First-principles data

| crystal | case | theory | remark | reaction energy for infinitely separated reactants and products [eV] |
|---|---|---|---|---|
| a Si dangling bond (backed by two Si and one Ge) near the interface of HfO2/SiO2 on Si0.5Ge0.5(001) strained to Si | 0.5 Å into the Si0.5Ge0.5 from interface 1, the upper (001) face of Si0.5Ge0.5 against SiO2, total charge 0, reaction: Si• + H2 → Si-H + H | DFT-r2SCAN | one path at one site in one model; the bonds that change differ from those named; the same calculation in HSE06 missed its lab check | 1.20 |